Calculations on an inhibitor layer of 1-hexyne (bound by BuCCH + OH* → C6H9* + H2O) on OH-terminated amorphous HfO2 (6.7 OH nm⁻²) (0.8 molecules per nm² in a 1.19 nm² surface cell) with r2SCAN+rVV10 (remark: one patch of a glass that a learned potential made) yield a mean d_C-Hf at the adsorbate-surface interface of 2.27 Å, a mean qB of the largest adsorbed fragment of each molecule of -0.69 e and an inhibitor-induced change in the dipole moment of the cell, relative to the uninhibited surface, positive if its positive end points away from the surface of -0.09 e Å.